DFT results

| crystal | space group | functional | remark | ΔE_f [eV atom⁻¹] |
|---|---|---|---|---|
| Sr2BiNbO6 (strontium bismuth niobium oxide) | I4/m, No. 87 | LDA | doubtful: it includes the strain energy of another functional's geometry | -2.88 |